| Crystal | Symmetry | Case | Functional | Result |
|---|---|---|---|---|
| SiGeO4 | P1 | at 6 GPa | HSE06 hybrid DFT | lattice constant a 4.712 Å; lattice constant b 7.155 Å; lattice constant c 7.200 Å; density 3.912 g/cm³; mean distance to the nearest neighbour 1.643 Å; shortest distance from Ge to its first shell of neighbours 1.719 Å |
| Ti<sub>2</sub>NbRuAl<sub>4</sub> | No. 47 | - | r2SCAN meta-GGA | lattice constant a 3.939 Å; lattice constant b 3.970 Å; lattice constant c 7.921 Å; density 5.331 g/cm³; mean distance to the nearest neighbour 2.728 Å |